Computed values

1. intermetallic Zr4NbZn3 [P4/mmm]: r2SCAN volume-normalised absorption cross-section of a small spherical particle in water over 400–700 nm 13 μm²/μm³, volume-normalised absorption cross-section of a small spherical particle in water over 700–1350 nm 5.5 μm²/μm³
2. Ca2Pd4CuSb3 (calcium palladium copper antimonide) [P-4m2]: r2SCAN volume-normalised absorption cross-section of a small spherical particle in water over 400–700 nm 27 μm²/μm³, volume-normalised absorption cross-section of a small spherical particle in water over 700–1350 nm 8.5 μm²/μm³
3. Ba2Zn3Al [Cm]: r2SCAN volume-normalised absorption cross-section of a small spherical particle in water over 400–700 nm 21 μm²/μm³, volume-normalised absorption cross-section of a small spherical particle in water over 700–1350 nm 6.5 μm²/μm³
4. intermetallic Ca4MgSn3 [I4/mcm]: r2SCAN volume-normalised absorption cross-section of a small spherical particle in water over 400–700 nm 14 μm²/μm³, volume-normalised absorption cross-section of a small spherical particle in water over 700–1350 nm 5.8 μm²/μm³